PET-MAD-S 1.6 (machine-learned potential) run on scandium indium aluminum nitride Sc₃InAlN₅ (#107), (1 1 0) slab, slab thickness = 8.9 Å finished: surface energy σ = 1.13 J/m2
GGA-PBEsol run on Ag2Ti2SiGe (Pmn21), (100) surface, 3.8 Å film finished: surface energy σ = 1.52 J/m2
SevenNet-0 (machine-learned potential) run on sodium manganese phosphide NaMnP (#129), (1 0 0) slab, slab thickness = 11.1 Å finished: surface energy σ = 0.81 J/m2
revPBE run on Ge₃C (11-20) (#187), slab thickness = 5.5 Å (remark: doubtful: it includes the strain energy of another functional's geometry) finished: surface energy σ = 0.06 J/m2
GGA-PBE run on BaAg2S2 (P-3m1), (11-20) surface, 8.6 Å film (remark: doubtful: it includes the strain energy of another functional's geometry) finished: surface energy σ = 0.40 J/m2
GGA-PBEsol run on NaLiC2 (Imm2), (100) surface, 6.1 Å film (remark: doubtful: it includes the strain energy of another functional's geometry) finished: surface energy σ = 0.36 J/m2
rev-vdW-DF2 run on TaNb₂CN₂ (0 0 1) (#71), slab thickness = 18.9 Å (remark: doubtful: it includes the strain energy of another functional's geometry) finished: surface energy σ = 2.10 J/m2
SevenNet-0 (machine-learned potential) run on thortveitite-type Sc₂Si₂O₇ (1 1 0), slab thickness = 10.3 Å finished: surface energy σ = 0.86 J/m2
GGA-PBEsol run on CsCl-type MgSc (1 1 0), slab thickness = 10.1 Å finished: surface energy σ = 1.14 J/m2
GGA-PBE run on ordered Cs₀.₅Li₀.₅Br (1 0 0) (#129), slab thickness = 10.5 Å finished: surface energy σ = 0.14 J/m2
GGA-PBE run on In3PAsSb (Cm), (010) surface, 8.9 Å film finished: surface energy σ = 0.42 J/m2
r²SCAN run on hexagonal CdTe (10-10), slab thickness = 15.9 Å finished: surface energy σ = 0.24 J/m2
r²SCAN run on lanthanum gallium aluminum arsenide La₂GaAl₂As (#44), (0 1 0) slab, slab thickness = 8.7 Å (remark: doubtful: it includes the strain energy of another functional's geometry) finished: surface energy σ = 1.04 J/m2
r²SCAN run on D022 VAl3 (I4/mmm), (100) surface, 9.4 Å film (remark: doubtful: it includes the strain energy of another functional's geometry) finished: surface energy σ = 2.11 J/m2
GGA-PBEsol run on θ-Al₂O₃ (1 0 0) (#12), slab thickness = 11.6 Å (remark: doubtful: it includes the strain energy of another functional's geometry) finished: surface energy σ = 0.79 J/m2; vs experimental value: Al2O3 (phase not stated): mean surface energy 0.905 J/m² (face)
r²SCAN run on Pt₂SSe₂Te (0 1 0) (#8), slab thickness = 3.8 Å (remark: doubtful: it includes the strain energy of another functional's geometry) finished: surface energy σ = 0.53 J/m2
GGA-PBE run on ordered Ba₀.₈Sr₀.₂ (1 0 0) (#87), slab thickness = 5.4 Å finished: surface energy σ = 0.61 J/m2
GGA-PBEsol run on Hf2CN (P-3m1), (10-10) surface, 5.5 Å film finished: surface energy σ = 2.70 J/m2
MACE-MPA-0 (machine-learned potential) run on lanthanum manganese germanide LaMn₂Ge₂ (#139), (1 0 1) slab, slab thickness = 7.5 Å finished: surface energy σ = 1.17 J/m2
WC run on Cu-Al compound CuAl (#166), (11-20) slab, slab thickness = 4.1 Å (remark: doubtful: it includes the strain energy of another functional's geometry) finished: surface energy σ = 1.63 J/m2
rev-vdW-DF2 run on TaNbAsP (0 1 0) (#44), slab thickness = 6.8 Å (remark: doubtful: it includes the strain energy of another functional's geometry) finished: surface energy σ = 2.68 J/m2
PET-OMat-S (machine-learned potential) run on TiTaN (Cmmm), (100) surface, 7.0 Å film finished: surface energy σ = 2.27 J/m2
PBEsol+D3 run on Au (Fm-3m), (111) surface, 7.1 Å film (remark: doubtful: it includes the strain energy of another functional's geometry) finished: surface energy σ = 2.03 J/m2; vs experimental value: Au (fcc, Fm-3m): mean surface energy 1.4 J/m² (solid surface tension)
r²SCAN run on TiSb2 (I4/mcm), (101) surface, 6.5 Å film finished: surface energy σ = 0.93 J/m2